DFT results

At the DFT-r2SCAN level, an O atom (bonded to 1 In and 2 Ga; to 3 Ga without the defect; 2.46 Å from the defect) at interstitial H (charge -1; as a hydroxyl; nearest metals Ga at 2.4 Å, Ga at 2.5 Å, In at 2.6 Å, Ga at 2.7 Å and In at 2.9 Å) in amorphous In-Ga-Zn oxide (In:Ga:Zn = 2:3:1) (remark: not checked against measurements; a learned potential made the glass; it may ionize in a larger cell; metals trap two of the electrons, and in HSE06 such forms are almost never as stable as charge +1; without the cell's charged background, about 0.2 eV higher per unit of positive charge; with the core hole its sign may differ) shows an initial-state oxygen 1s core-electron binding energy minus its mean value in the film without defects of -0.27 eV and an initial-state contribution to the O 1s binding energy shift, referenced to the same atom with no defect present of 0.12 eV.

At the RPBE//r2SCAN+rVV10 level, the removal of one surface atom as CoCl3(g) on Co(0001) surface carrying 6.3 adsorbed chlorine atoms per nm², with no termination before adsorption (A = 0.63 nm² per surface cell) (remark: not checked against measurements; an upper bound) shows a removal energy at the easiest site found, with any ligands taken from the surface of 4.64 eV.

At the DFT-r2SCAN level, an N vacancy near the interface of Si3N4 on Si(111) (0.8 Å into the amorphous Si3N4 from interface 1, at a site bonded to 3 Si) (remark: one site in one model; shallow levels aren't counted) shows a q for all EF within the Si band gap of 1 e.

According to HISS, a regular Si-Si bond near the interface of SiO2 on Si(001) (model 3) (1.6 Å into the Si from interface 1, total charge 0, reaction: Si-Si + H2S → Si-SH + H-Si) (remark: one path at one site in one model; an end point may not be fully relaxed; more than one step, with one saddle converged; the products have a lower arrangement; not checked against measurements) has an activation energy for the reverse reaction, Ea,r of 1.14 eV.

According to RPBE on r2SCAN geometries, Fe migration by the vacancy mechanism in Mo2C (Pbcn) (on Mo's site, paired with a vacancy of Mo, axes a < c < b) (remark: the same calculation in r2SCAN missed its lab check) has a diffusion activation energy at constant vacancy concentration of 2.40 eV.

At the DD-r2SCAN + one-dimensional multiphonon theory with HSE06 coupling level, a substitutional As impurity at the Ga site in beta-gallium sesquioxide (C2/m) (Ga site with O coordination number 6 and average bond distance 2.00 Å, supercell moment 1 μB for charge +1, 0 μB for charge 0, metastable atomic arrangement for charge +1) (remark: one charge is never the lowest (negative U); such values missed their lab check badly, and real capture can be far faster) shows a direct non-radiative multiphonon capture cross-section for electrons at room temperature, defect initially in charge state +1 of 4.1e-14 cm².

According to DFT-PBEsol, the band of the symmetric N-H stretch of weakly hydrogen-bonded NH2 bonded to Si (4 modes per cell) at the reacting site before the step Ru(chd)(CO)3 → Ru(chd)(CO)2* + CO (chd = 1,3-cyclohexadiene) on β-Si3N4(0001) functionalized with NH2 at 6.0/nm² and NH at 6.0/nm² (A_cell = 1.5 nm²) (remark: such values missed their lab check in r2SCAN+rVV10) has an intensity-weighted average harmonic wavenumber of 3366 cm-1.

According to r2SCAN with half a core hole, an O atom (neighbours Ga at 1.91 Å (which has 4 O), In at 2.11 Å (5 O), In at 2.17 Å (6 O), Ga at 2.19 Å (5 O)) in amorphous In-Ga oxide (In:Ga = 2:1) (defect-free, quenched sample 1, 1 eV broadening, energy scale calibrated to ZnO's measured peak) (remark: such values missed their lab check; a learned potential made the glass) has a photon energy at which the O K-edge absorption cross section first reaches 0.25 Mb of 532.01 eV, an O K-edge XAS intensity-weighted average energy (IWAE, 528–548 eV) of 539.00 eV, a photon energy of the 1st of 5 absorption maxima at the oxygen K edge of 533.6 eV, a photon energy of O K-edge absorption peak 2 of 5 of 535.2 eV, an O K-edge XANES peak position (peak 3 of 5) of 537.2 eV and an energy of the 4th of 5 peaks in the oxygen K-edge X-ray absorption spectrum of 539.6 eV.

At the r2SCAN with HSE06 band edges level, a substitutional Pb impurity at the Hf site in hafnium zirconate (P2_1) (ordered alloy, under the most favorable growth conditions for the defect, Δμ_Pb = -1.39 eV and Δμ_Hf = -9.21 eV relative to the elemental phases) (remark: not checked against measurements) shows a ΔEf(q = 0) with the Fermi energy at the VBM of 1.00 eV, a ΔEf(q = -1) with the Fermi energy at the VBM of 4.11 eV, a ΔEf(q = -2) with the Fermi energy at the VBM of 6.97 eV and a defect formation energy at mid-gap of 1.00 eV.

At the HSE06 + one-dimensional multiphonon theory level, Mg on Si's site next to a vacancy of O in α-quartz SiO2 (P3221) (net spin 0 μB at charge 0 and 1 μB at charge -1, in a metastable form at charge 0) (remark: it has rearranged away from the named sites; the carrier changes its orbital on the way; one vibration describes it poorly; from an extrapolated curve; near or past the s-wave limit, so it only shows fast capture; depends on where the coupling is taken; such values missed their lab check badly, and real capture can be far faster) shows a direct non-radiative multiphonon capture cross-section for electrons at room temperature, defect initially in charge state 0 of 5.1e-14 cm², a direct non-radiative multiphonon capture cross-section for electrons at 150 K, defect initially in charge state 0 of 5.2e-14 cm², a direct non-radiative multiphonon capture cross-section for electrons at 450 K, defect initially in charge state 0 of 5e-14 cm², an electron capture coefficient Cn at room temperature by direct multiphonon capture, initial charge state 0 of 8.5e-07 cm³/s and an activation energy of the electron capture cross-section near 300 K, charge state 0 of 0.00 eV.

At the DD-r2SCAN level, a substitutional S dopant in carbon (Fd-3m) (overall spin moment 0 μB when the defect charge is +2, 1 μB when it is +1) (remark: such values missed their lab check) shows a Franck–Condon shift dFC in charge state +2, from the geometry of charge state +1 of 0.54 eV, a Huang–Rhys S of the final charge state +2 after a vertical transition at the geometry of charge state +1 of 7.3, an effective harmonic phonon energy of the q = +2 potential energy curve in the +2/+1 configuration coordinate diagram of 74 meV, a Franck–Condon shift dFC in charge state +1, from the geometry of charge state +2 of 0.43 eV, a Huang–Rhys S of the final charge state +1 after a vertical transition at the geometry of charge state +2 of 6.6 and an effective harmonic phonon energy of the q = +1 potential energy curve in the +2/+1 configuration coordinate diagram of 65 meV.

According to DFT-r2SCAN, the 14 non-hydroxyl O atoms (those within 4 Å of the defect) at interstitial H (charge +1; as a hydroxyl; nearest metals Zn at 2.4 Å, Zn at 2.5 Å, Ga at 2.6 Å, Zn at 2.7 Å and Ga at 3.0 Å) in gallium zinc oxide (amorphous, 2 Ga per 1 Zn) (remark: not checked against measurements; a learned potential made the glass; includes a lasting rearrangement of the glass; without the cell's charged background, about 0.2 eV higher per unit of positive charge) has an average O 1s XPS binding-energy shift (initial-state approximation, referenced to the same atoms without the defect) of -0.01 eV.

According to DFT-HSE06, a substitutional Sn impurity at the Hf site neighboring a Li interstitial in monoclinic hafnium(IV) oxide (most stable geometry for each charge state) (remark: not checked against measurements) has a relaxation volume at charge -1, Fermi level at the top of the valence band of 16.6 Å³, a ΔV_rel (q = -1, EF = EC) of 16.5 Å³, a ∂E^f/∂ε_biax, (001) plane, tensile ε > 0, q = -1, EF = VBM of -288 meV/% and a first derivative of the defect formation energy with respect to tensile strain, [100] uniaxial stress, q = -1, Fermi level pinned at the top of the valence band of -124 meV/%.

According to r2SCAN-D4//ωB97X-D3(BJ), the gas-phase protolysis WF3I3 + HI → WF2I4 + HF (remark: the same calculation in ωB97M-V missed its lab check on transition metals' reaction enthalpies) has an enthalpy change from reactants to products at 298 K of 46.6 kJ/mol.

According to RPBE//rev-vdW-DF2, the reaction Ir(MeCp)(chd)* → Ir(cyclo[C(CH2)CHCHCHCH])(chd)* + H* on Ir(211) precovered with 7.7 O per nm² (1.82 nm² cell, chd: 1,3-cyclohexadiene) has an ETS relative to the gas-phase reactant of 2.67 eV.

At the DFT-r2SCAN level, an O atom (bonded to 1 In and 3 Zn; 2.65 Å from the defect) at interstitial H (charge -1; as a hydroxyl; nearest metals Zn at 2.4 Å, Zn at 2.5 Å, Zn at 2.8 Å, Zn at 2.8 Å and Zn at 2.8 Å) in indium zinc oxide (amorphous, 1 In per 1 Zn) (remark: such values missed their lab check; a learned potential made the glass; it may ionize in a larger cell; metals trap two of the electrons, and in HSE06 such forms are almost never as stable as charge +1; the sign means little, as η is near 1) shows a C_Q (e²qQ/h) of ¹⁷O of -2.12 MHz and an electric field gradient asymmetry parameter of 0.96.